r2SCAN + a Boltzmann size-effect model run on theta-CuGa2, (111) top surface, current in that plane and perpendicular to [1-10], single crystal with fully diffuse surfaces (remark: not checked against measurements; its bulk resistivity comes from a calculation that missed its lab check) finished: 295 K resistivity of a 5 nm-thick film = 21.4 micro-ohm cm, 295 K resistivity of a 10 nm-thick film = 15.4 micro-ohm cm, 295 K resistivity of a 20 nm-thick film = 12.2 micro-ohm cm
r2SCAN on r2SCAN+rVV10 geometries run on clean Rh(111), surface Rh atom (bonded to 9 Rh, and to Xe of the adsorbate; level with the adsorbate-free surface's top heavy atom) beside reacted XeF2 (split into Xe (on Rh) and 2 × F (on Rh)), coverage 1.01 per nm² (remark: other products may be lower) finished: Rh Bader charge (ground state) = -0.01 e, final-state Bader charge of Rh, including the core-hole charge = -0.12 e
B3LYP-D4/C-PCM run on intermediate in the aqueous cleavage of the Si-N bond of Si(NHSiH3)3-NH2 (a cluster model of silicon nitride) by F⁻ with NH4⁺, 3 further explicit waters, etchant at 1 mol/L, its parts already together, associative path; at this point: adduct finished: Si–N_LG distance (LG: leaving group) = 1.975 Å, internuclear separation R(Si–F) of the new bond = 1.755 Å, ∠(new ligand–central atom–leaving group) = 180 deg
r2SCAN ΔSCF on r2SCAN+rVV10 geometries run on O-covered Mo(110) (0.50 ML, threefold sites, 2×1), surface Mo atom (bonded to 2 O and 10 Mo, and to N of the adsorbate; 1.1 Å below the adsorbate-free surface's top heavy atom; one of 2 alike) beside reacted Ta(NMe2)5 (split into C8H24N4Ta (on Mo and O) and C2H6N (on Mo)), coverage 0.89 per nm² (remark: its lab check passed, but had no case like this; other products may be lower) finished: binding energy E_b of the molybdenum 3d5/2 level with respect to the Fermi energy after calibration to one experimental line = 228.32 eV, Mo 3d5/2 binding energy shift relative to the substrate peak = 0.42 eV, initial-state component of the Mo 3d5/2 binding energy shift with respect to the substrate line = 0.47 eV, final-state term of ΔE_B(Mo 3d5/2) relative to the substrate peak = -0.05 eV
PBE0-D3(BJ)//ωB97X-D3(BJ) run on the gas-phase dissociation MoO(Me-amd) → MoO + Me-amd, Me-amd: N,N'-dimethylacetamidinato (remark: not checked against measurements) finished: bond dissociation energy (BDE) at 0 K = 4.48 eV
r2SCAN+rVV10 run on HfO2 in the polar orthorhombic phase (space group Pca2_1, No. 29) with uncompensated V_O on 1.56% of O sites, (001) film at +2% biaxial strain, Hf32O63 cell, uniform polarization reversal with the polar and spacer layers swapping roles finished: mean anion displacement between the two polarization states, relative to the cations = 0.538 Å, average effective charge carried by an anion during switching = -1.89 e
harmonic transition-state theory on rev-vdW-DF2 run on the reaction OH* → H* + O* on Cu(111) (remark: this method missed its lab check on barriers) finished: log10(k_f/s⁻¹) at 200 °C = -2.6, log10(k_f/s⁻¹) at 300 °C = 0.2, log10(k_f/s⁻¹) at 400 °C = 2.1, base-10 logarithm of the per-site reverse rate constant in s⁻¹ at 300 °C and unit coverages = 4.7
HSE06 ΔSCF on r2SCAN geometries run on amorphous In2O3, In atom (neighbours O at 2.05, 2.15, 2.15, 2.16 and 2.33 Å; nearest metal In at 3.16 Å; 2.83 Å from the defect) at an O vacancy (charge +2; the missing O was bonded to 3 In; nearest metals In at 2.5 Å, In at 2.7 Å, In at 2.8 Å, In at 2.9 Å and In at 3.6 Å) (remark: not checked against measurements; a learned potential made the glass; without the cell's charged background, about 0.2 eV higher per unit of positive charge) finished: In 3d binding energy relative to the average for indium in the defect-free film = 0.45 eV
ωB97M(2)//PBE0-D3(BJ) run on gas-phase reaction NbMe5 → NbMe4 + Me (remark: not checked against measurements) finished: reaction enthalpy for bond cleavage at 298 K = 198.4 kJ mol⁻¹
LAK + Boltzmann transport with a constant mean free path run on BaGa2H2 [P-3m1, No. 164], r2SCAN structure (remark: the same calculation in r2SCAN missed its lab check; its Fermi surface is small, so slight doping could change this greatly; the mean Hall coefficient's sign depends on the scattering that is assumed) finished: 295 K ordinary Hall coeff. (low field, B along a, − for electrons, + for holes) = -167 ×10⁻¹⁰ m³/C, low-field ordinary R_H (295 K, H ∥ c) = 106 ×10⁻¹⁰ m³/C, low-field ordinary Hall constant at 295 K, averaged over field directions (positive if hole-like) = -75.8 ×10⁻¹⁰ m³/C
ωB97M-V//ωB97X-D3(BJ) run on gaseous NiCl2(NHMe2), name: dichloro(dimethylamine)nickel (remark: not checked against measurements; a ground state's spin is unsure) finished: adiabatic ionization energy (cation is a weakly bound complex of fragments) = 9.35 eV
PW6B95-D3(BJ)//ωB97X-D3(BJ) run on the gas-phase silylation NbI5 + SiH4 → Nb(SiH3)I4 + HI (remark: not checked against measurements; the saddle lies below the separated products) finished: enthalpy barrier at 298 K with respect to the free reactants on the singlet potential energy surface = 81.1 kJ mol⁻¹
ωB97M-V/SMD//B3LYP-D4 run on Si-H cleavage reaction between F⁻(aq) and the SiH(GeH3)2-H cluster model of SiGe, 3 further explicit waters, etchant at 1 mol/L, associative path (remark: this method missed its lab check; the change with temperature is unreliable) finished: largest free energy barrier at 80 °C measured from the reactants or any preceding minimum = 132.7 kJ mol⁻¹, base-10 logarithm of the per-bond Eyring rate in s⁻¹ at 80 °C and an etchant concentration of 1 mol L⁻¹ = -6.8
HSE06 on r2SCAN geometries run on amorphous Ga2O3, Ga atom (bonded to 4 O at 1.80 to 1.91 Å), defect-free, quenched sample 2 (remark: such values missed their lab check; a learned potential made the glass) finished: ⁷¹Ga quadrupole coupling constant (C_Q) = -26.8 MHz
ωB97M-V//ωB97X-D3(BJ) run on the gas-phase dissociation AsOCl⁺ → AsO + Cl⁺ (remark: not checked against measurements) finished: dissociation energy D_0 = 5.77 eV
rev-vdW-DF2 run on CCO(ads) → C2(ads) + O(ads) on the Ru(10-11) surface finished: C-O bond length in the transition state (breaking bond) = 1.85 Å, magnitude of the imaginary frequency at the transition state in the rigid-slab approximation = 494 cm⁻¹, Bader charge on the adsorbate in the transition state (net) = -1.36 e, zero-point energy correction to the forward activation energy = -0.09 eV
harmonic transition-state theory on r2SCAN+rVV10//rev-vdW-DF2 run on reaction MoH2Cp2* → MoH2(cyclo[CCHCHCHCH])(Cp)* + H* on Si-terminated tetragonal MoSi2(112) precovered with 15.7 Si per nm², 1.65 nm² cell (remark: the same calculation in rev-vdW-DF2 missed its lab check on clean surfaces' barriers; the surface itself rearranges; the layer rearranges into a lower form than its reference; an adsorbed state may be short-lived; the barrier may be far too high, as the path may not begin at the reactant's lowest pose; the search may have missed a lower arrangement of the layer; the layer is metastable; may be too fast, as any rise to the separated fragments isn't counted) finished: log10(k_f/s⁻¹) at 200 °C = -8.8, log10(k_f/s⁻¹) at 300 °C = -4.9, log10(k_f/s⁻¹) at 400 °C = -2.1
rev-vdW-DF2//r2SCAN+rVV10 run on Si0.75Ge0.25(001)-(2×1), clean surface, reaction BH3(g) → BH2* + H* (dissociative adsorption) at the two atoms of one dimer (bare Si and bare Si), 2.41 nm² cell (remark: not checked against measurements; one random arrangement of the alloy) finished: precursor-state adsorption energy before reaction (negative = bound) = -1.94 eV, reaction energy ΔE, separated reactants → product = -1.88 eV
r2SCAN + T-matrix and Boltzmann transport run on 3C-SiC [F-43m], Ba on Si's site, charge +2, 4 unpaired electrons, no free-carrier scattering (remark: this method missed its lab check on dopants that give free carriers; the defect's scattering is probably a little low; leaves out scattering by the defect's spin or reorientation; may not be converged in the phonon mesh; rough, as it's largely extrapolated to long waves) finished: lattice thermal conductivity (LTC) with 1 × 10^21 defects/cm^3 at T = 300 K = 47.7 W m⁻¹ K⁻¹
RPBE//r2SCAN+rVV10 run on (100) face of β-ZrF4, reaction Zr(CO)2* + 4 F* → Zr vacancy + ZrF4(CO)2(g) at a top Zr atom (originally bonded to 6 F), 1.54 nm² cell (remark: not checked against measurements) finished: energy to desorb the etch product = 0.01 eV
DD-RSH-CAM run on zinc-blende GaAs [F-43m], Pd on Ga's site finished: nearest-neighbour distance d_NN of Pd (neighbour: As), charge +1 = 2.38 Å, off-center distance of the Pd dopant, charge state +1 = 0.21 Å, nearest-neighbour distance d_NN of Pd (neighbour: As), charge 0 = 2.41 Å, off-center distance of the Pd dopant, charge state 0 = 0.10 Å, nearest-neighbour distance d_NN of Pd (neighbour: As), charge -1 = 2.38 Å, off-center distance of the Pd dopant, charge state -1 = 0.02 Å
r2SCAN+rVV10 run on Hf0.5Zr0.5O2:Al,Ti (P21/c monoclinic), Al on 12.5% and Ti on 6.25% of cation sites, compensating vacancies on 3.12% of O sites, stress-free, one quasi-random Hf13Zr13Al4Ti2O62 cell finished: ECN(Al) = 5.0, mean bond length around Al = 1.894 Å, ECN(Hf) = 6.5, mean bond length around Hf = 2.115 Å, ECN(Zr) = 6.4, mean bond length around Zr = 2.119 Å
LAK on r2SCAN geometries run on amorphous In-Ga-Zn oxide (In:Ga:Zn = 2:3:1), In atom (bonded to 6 O; 3.92 Å from the defect) at an O vacancy (charge 0; the missing O was bonded to 1 In, 1 Ga and 1 Zn; nearest metals Ga at 1.4 Å, Zn at 2.0 Å, In at 2.0 Å, In at 3.3 Å and Zn at 3.4 Å) (remark: such values missed their lab check, which had only other elements; a learned potential made the glass) finished: ¹¹⁵In quadrupolar coupling constant C_Q = -221 MHz
r2SCAN+rVV10 run on polar o-HfO2 with 50% of the cations replaced by Zr, stress-free, one quasi-random Hf16Zr16O64 cell, single domain, axis 1 the long one and 3 along the polarization as counted from fluorite (remark: not checked against measurements) finished: elastic constant C44 = 93 GPa, elastic constant C55 = 95 GPa, elastic constant C66 = 135 GPa
r²SCAN run on oxygen vacancy near the a-HfO2/a-In3GaZn2O8 interface, 2.8 Å into the amorphous In3GaZn2O8 from interface 2, at a site bonded to 3 In + 1 Zn, Fermi level at the VBM of amorphous In3GaZn2O8, against O2 molecules (remark: one site in one model; not checked against measurements) finished: defect formation energy E_f for q = +1 = 2.88 eV, defect formation energy E_f for q = 0 = 4.20 eV
r2SCAN with HSE06 band edges run on tetragonal perovskite BaTiO3, chromium interstitial defect (remark: the perfect host is probably unstable at 0 K; a lower state may be missing; less sure for a partly filled d or f shell; a charge may not be stable; the host's gap is unsure) finished: trap level E_t − E_v (5+/4+) = 0.61 eV, trap depth E_c − E_t (5+/4+) = 2.69 eV, trap level E_t − E_v (4+/3+) = 0.85 eV, trap depth E_c − E_t (4+/3+) = 2.46 eV
transition-state theory on RPBE//r2SCAN+rVV10 run on otherwise H-terminated Si(001)-(2×1), reaction SnH3* + H* → SnH2* + H2(g) (elimination from an adsorbed fragment; the group's H leaves with the other site's H) at neighbouring atoms of two dimers in one row (Ge-SnH3 and Ge-H), 2.36 nm² cell (remark: not checked against measurements; a spin crossing wasn't calculated) finished: log10[k(400 °C)/s⁻¹] = 2.5, log10[k(600 °C)/s⁻¹] = 5.1, log10[k(800 °C)/s⁻¹] = 6.8, log10[k(1000 °C)/s⁻¹] = 8.0
RPBE//rev-vdW-DF2 run on Al(CH3)BrCl adsorbed on Al-terminated Al3Ta(110) (remark: the same calculation in rev-vdW-DF2 missed its lab check on binding energies) finished: harmonic Gibbs free energy of adsorption at 10 Pa and 200 °C = 0.18 eV, harmonic Gibbs free energy of adsorption at 10 Pa and 300 °C = 0.45 eV, harmonic Gibbs free energy of adsorption at 10 Pa and 400 °C = 0.72 eV
r²SCAN run on interstitial H near SiO2 on the (0001) and (000-1) faces of 4H-SiC, 2.0 Å into the amorphous SiO2 from interface 2, the C face, (000-1), of 4H-SiC against SiO2, bonded to 1 O at charge +1, bonded to 1 C at charge -1, Fermi level at the VBM of 4H-SiC, against H2 molecules (remark: one site in one model; its depth differs with its charge; not checked against measurements) finished: defect formation energy E_f for q = -1 = 1.40 eV
B3LYP-D4/C-PCM run on aqueous cleavage of the Ge-O bond of GeH2(GeH3)-OH (a cluster model of germanium) by HF2⁻, 3 further explicit waters, etchant at 1 mol/L, associative path (remark: this method missed its lab check; rough, as its top isn't a saddle) finished: increase in Gibbs energy at 25 °C across the pair of points setting the barrier in ωB97M-V = 54.8 kJ mol⁻¹
rev-vdW-DF2 run on adsorbed I atom on Ir(111) finished: adsorption zero-point energy difference, adsorbed minus free state = 0.02 eV, adsorbate net charge from Bader charge analysis = 0.08 e, adsorption-induced work function shift Δφ for a surface area of 1.03 nm² per adsorbate = -0.57 eV, highest harmonic vibrational frequency of the adsorbate = 128 cm⁻¹
HSE run on monoclinic HfO2 [P2_1/c, No. 14], silver interstitial defect, net spin 1 μB at charge 0 and 0 μB at charge -1 (remark: one charge is never the lowest (negative U); one vibration describes it poorly; such values missed their lab check) finished: Huang–Rhys factor S for relaxation in charge state 0 from the geometry of charge state -1 = 56, ħΩ (charge 0, 0/-1 configuration coordinate) = 22 meV, Huang–Rhys factor S for relaxation in charge state -1 from the geometry of charge state 0 = 41, ħΩ (charge -1, 0/-1 configuration coordinate) = 20 meV